compound, symmetry, system, theory, remark, result
Ag₄Pt₅, "I4/mmm, no. 139", -, PET-OMAD-S (machine-learned potential), -, E_form 0.07 eV atom⁻¹
Ca₃Pd₇Ag₂, "C2/m, no. 12", "neutral vacancy on the palladium sublattice (7-fold site), 36-atom cell, chemical potentials of the pure elements", r2SCAN, -, E_form 1.49 eV
NbVMo₃, "Cmcm, no. 63", -, PET-MAD-S 1.6 (machine-learned potential), -, min. optical phonon freq. at Γ (imag. as negative) 100.8 1/cm
Zr₅Ge₃N, "P6₃/mcm, no. 193", -, HISS, -, DOS within ~0.4 eV of E_F 0.332 states/eV per atom; G_VRH 114.2 GPa; polycrystalline Young's modulus (Hill) 278.0 GPa; elastic stiffness c11 340.8 GPa; elastic stiffness c12 97.27 GPa; elastic stiffness c13 74.01 GPa
SnSi₃C (010), "Imm2, no. 44", d_slab = 7.5 Å, r2SCAN+SOC, -, γ_surf 1.53 J/m2
K₂GeCl₆, "I4/m, no. 87", "neutral hydrogen interstitial, 36-atom cell, chemical potentials of the pure elements", PET-OMat-S (machine-learned potential), -, E_form 0.20 eV
Fe₃Co₂Pt₃Ni₄, "Pm, no. 6", "copper substitutional on nickel (next to 4 Fe, 5 Ni and 3 Pt), substituted fraction x = 1/8", HSE06, doubtful: it includes the strain energy of another functional's geometry, ΔE_sub 0.56 eV
Rh₃Ge₂, "P3̄m1, no. 164", "neutral hydrogen interstitial, supercell of 30 atoms", r2SCAN+SOC, -, DOS within ~0.4 eV of E_F 0.257 states/eV per atom
CaPtCuGa₂ (100), "I4̄m2, no. 119", d_slab = 6.2 Å, PBEsol, -, γ_surf 1.10 J/m2
ErV₂Ga₄ (101), "I4/mmm, no. 139", d_slab = 4.0 Å, PBEsol, -, γ_surf 1.57 J/m2
Sr₄RhAg₂, -, "(110)-cut slab, about 13 Å thick, orientation given in the ordered crystal's axes, with calcium in place of the outermost strontium", HSE06, -, calculated bandgap 0.00 eV
Pb3SnS4, Pmm2, "neutral Sn interstitial, 32-atom cell", HSE06, -, calculated energy gap between occupied and unoccupied states 0.000 eV
Au3Zn, P-6m2, "(11-20) surface, 8.7 Å film", r2SCAN, -, γ_surf 0.90 J/m2
CuZn₂AlTe₄, "I4̄2m, no. 121", "tin substitutional on aluminum, substituted fraction x = 1/5", B3LYP, -, calculated energy gap between occupied and unoccupied states 0.802 eV; cell spin magnetic moment 1 Bohr magnetons; largest on-site spin moment 0.117 Bohr magnetons
Sc₂PdAg (110), "Fm3̄m, no. 225", d_slab = 9.4 Å, rev-vdW-DF2, -, calculated bandgap 0.00 eV
NbGaF₆, "P312, no. 149", "tungsten substitutional on niobium, substituted fraction x = 1/6", HLE16, -, cell spin magnetic moment 0.993 Bohr magnetons; largest on-site spin moment 1.008 Bohr magnetons